Formula; Functional; Remark; n (λ = 1550 nm)
glassy Si28Se72; r²SCAN with HSE06's shift; a learned potential made the glass; 2.157
glassy Si9As20Te41Se30; r²SCAN with HSE06's shift; a learned potential made the glass; 3.387
glassy Ge20Si13Te67; r²SCAN with HSE06's shift; a learned potential made the glass; 3.723
glassy Ge19Sb20Te16S45; r²SCAN with HSE06's shift; a learned potential made the glass; 2.862
glassy Ge14Sb16Te17Se53; r²SCAN with HSE06's shift; a learned potential made the glass; 3.118
glassy Ge15Sb17Te47S21; r²SCAN with HSE06's shift; a learned potential made the glass; 3.613
amorphous Si46Sn15Te39; r²SCAN with HSE06's shift; a learned potential made the glass; 4.019
glassy Sn13As16Se71; r²SCAN with HSE06's shift; a learned potential made the glass; 2.829
glassy Ge42P8Te19Se31; r²SCAN with HSE06's shift; a learned potential made the glass; 3.949
glassy Ge7Sb23Te24Se46; r²SCAN with HSE06's shift; a learned potential made the glass; 3.649
amorphous As27Se73; r²SCAN with HSE06's shift; a learned potential made the glass; 2.790
glassy Ge22Te78; r²SCAN with HSE06's shift; a learned potential made the glass; 4.508
amorphous Sb28As14Ge5Se53; r²SCAN with HSE06's shift; a learned potential made the glass; 3.281
glassy Ge37Te30Se14S19; r²SCAN with HSE06's shift; a learned potential made the glass; 3.224
amorphous Ge27S28Te24Se21; r²SCAN with HSE06's shift; a learned potential made the glass; 2.730
glassy Ge17Sb51Te6Se26; r²SCAN with HSE06's shift; a learned potential made the glass; 5.063